DFT results

| crystal | space group | system | functional | result |
|---|---|---|---|---|
| monoclinic ordered SnS0.2Se0.2Te0.6 | No. 8 | - | r²SCAN | elastic Debye temperature 187.3 K |
| cubic ordered Cd0.75Hg0.25S | No. 215 | - | GAM | theoretical band gap 0.90 eV |
| orthorhombic YRuIr | No. 74 | +3% biaxial strain in the (001) plane | GGA-PBEsol | density of states within about 0.2 eV of the Fermi level 1.036 states/eV per atom; energy relative to the unstrained cell 21.12 meV/atom; mean in-plane stress, positive in tension 6.286 GPa |
| rhombohedral ordered Cd0.8Zn0.2S0.2Te0.8 | No. 160 | - | GGA-PBEsol | volume 30.9 Å³ per atom |
| rhombohedral PdNi2Sn4 | No. 166 | - | GGA-PBEsol | lowest optical phonon at the zone centre (negative if imaginary) 82.14 cm⁻¹ |
| tetragonal lutetium oxyiodide | No. 129 | - | DD-r2SCANH | theoretical smallest direct gap 5.305 eV |
| monoclinic Ni8AgAu | No. 10 | - | r²SCAN | magnetic moment 0.58 μB per atom |
| cubic Ti2NbCu | No. 225 | on the lattice of Ti2NbPd | HISS+SOC | density of states within about 0.2 eV of the Fermi level 0.783 states/eV per atom; mean Fermi velocity 3.218 10⁵ m/s |